Calculated properties

Calculations on an H atom (neighbours In at 1.91 Å (which has 5 O), In at 2.00 Å (4 O), In at 2.32 Å (4 O); nearest O at 2.38 and 2.46 Å) at an O vacancy holding two H (charge +2; as one H on metal and a hydroxyl; the missing O was bonded to 4 In; nearest metals In at 2.3 Å, In at 2.3 Å, In at 2.3 Å, In at 2.6 Å and Ga at 3.6 Å) in InGaZnO4 in a low-density amorphous state at 5.53 g/cm³ with LAK on r²SCAN geometries (remark: such values missed their lab check, which had only other elements; a learned potential made the glass) yield a ²H quadrupole coupling constant C_Q of 0.031 MHz and an electric-field-gradient (EFG) asymmetry η of 0.57.